Calculated properties

PBEsol ΔSCF on r2SCAN+rVV10 geometries run on a-Al2O3 with OH coverage of 7.2 nm⁻², surface Al atom (bonded to 5 O, and to N of the adsorbate; 1.9 Å below the adsorbate-free surface's top heavy atom) beside intact adsorbed MeNH2, coverage 0.90 per nm² (remark: one small patch, and a learned potential made the glass; the surface is metastable, as it has a lower form) finished: core-level Al 2p3/2 binding-energy shift (relative to the substrate's own line) = 0.51 eV
PBEsol ΔSCF on r2SCAN+rVV10 geometries run on bare RuAl(110), surface Al atom (bonded to 6 Ru and Al, and to 2 F of the adsorbate; 0.2 Å above the adsorbate-free surface's top heavy atom) beside reacted WF6 (split into F4W (on Al and Ru) and 2 × F (on Al and Ru)), coverage 1.00 per nm² (remark: its lab check passed, but had no case like this; other products may be lower) finished: core-level Al 2p3/2 binding-energy shift (relative to the substrate's own line) = 1.27 eV
r2SCAN ΔSCF on r2SCAN+rVV10 geometries run on bare NiAl(110), surface Al atom (bonded to 6 Ni and 4 Al, and to Ga of the adsorbate; 0.1 Å above the adsorbate-free surface's top heavy atom) beside intact adsorbed GaEt3, coverage 1.08 per nm² (remark: its lab check passed, but had no case like this; at best metastable, as a reacted form is lower) finished: core-level Al 2p3/2 binding-energy shift (relative to the substrate's own line) = 0.34 eV, initial-state part of the Al 2p3/2 shift (relative to the substrate's own line) = 0.48 eV, final-state (screening) part of the Al 2p3/2 shift (relative to the substrate's own line) = -0.14 eV